Calculated properties

Task: estimate the HSE06 result for a Si vacancy (VSi) in 4H-silicon carbide (#186) (4H polytype, charge -1, spin 3/2, on the hexagonal site of Si, about C3v symmetry, nucleus: C with 4 Si at 1.88 to 1.91 Å, 2.96 Å from the atom with the most spin, mean of 6 alike).
Answer: ¹³C hyperfine tensor eigenvalue with the smallest absolute value 2.87 MHz, ¹³C hyperfine tensor eigenvalue with the second-largest absolute value 2.94 MHz, largest-magnitude principal value of the ¹³C hyperfine tensor 6.99 MHz and core-polarization contribution to the ¹³C isotropic hyperfine coupling constant -1.34 MHz

Q: What does B2GP-PLYP-D3(BJ)//ωB97X-D3(BJ) give for the gas-phase dissociative ionization e⁻ + AuMe3 → AuMe2 + CH3⁺ + 2 e⁻ (remark: not checked against measurements)?
A: The thermochemical onset at 0 K is 11.48 eV.

Q: What does HISS give for a Sc–H defect pair (Sc_Hf–Hᵢ) in monoclinic hafnium oxide (spin-polarized, total moment 1 μB at charge state +1 and 0 μB at charge state 0) (remark: such values missed their lab check)?
A: The ħΩ (charge +1, +1/0 configuration coordinate) is 27 meV, the energy released on relaxing charge state 0 from the equilibrium geometry of charge state +1 to its own is 1.48 eV, the Huang–Rhys factor on the q = 0 potential energy surface, starting from the q = +1 structure is 45, the ħΩ (charge 0, +1/0 configuration coordinate) is 29 meV and the 0 K emission peak width (FWHM) for capture of a CBM electron by the +1 charge state is 0.55 eV.

Task: estimate the ωB97M-V//ωB97X-D3(BJ) result for gaseous NiFCl⁻ (anion of: chlorofluoronickel).
Answer: multiplicity of the most stable spin state 2

Task: estimate the CCSD(T)//ωB97X-D3(BJ) result for the gas-phase oxidative addition Ru(CO)4 + H2O → RuH(OH)(CO)4 (remark: the same calculation in ωB97M-V missed its lab check on activation energies; its basis overbinds saddles with such heavy atoms, so the barrier is probably too low).
Answer: activation enthalpy at 298 K relative to the separated reactants on the singlet surface 79.6 kJ/mol

Q: What does optB88-vdW//rev-vdW-DF2 give for N2 adsorbed on Ir(211) precovered with 11.0 F per nm² (1.09 nm² cell) (remark: the same calculation in rev-vdW-DF2 missed its lab check on clean surfaces; the layer rearranges into a higher form than its reference, and a lower one may exist)?
A: The adsorption energy, with more negative values meaning stronger binding is -0.14 eV and the adsorption energy difference from the bare surface (positive if weaker) is 0.81 eV.

Task: estimate the RPBE//rev-vdW-DF2 result for SiH₃Br(ads) on W(110) (remark: the same calculation in rev-vdW-DF2 missed its lab check on binding energies; some starts fell apart, so it may be short-lived).
Answer: ΔG of adsorption at 200 °C and a pressure of 10 Pa, harmonic adsorbate model -0.88 eV, ΔG of adsorption at 300 °C and a pressure of 10 Pa, harmonic adsorbate model -0.62 eV and ΔG of adsorption at 400 °C and a pressure of 10 Pa, harmonic adsorbate model -0.37 eV

Q: What does r2SCAN+rVV10 give for Lu-doped layered hexagonal Al₀.₆₇Sc₀.₃₃N (2.08% of cation sites, layers held flat) (zero pressure, one Al₃₁Sc₁₆LuN₄₈ SQS) (remark: not checked against measurements)?
A: The a lattice parameter is 3.443 Å and the cell length c is 4.291 Å.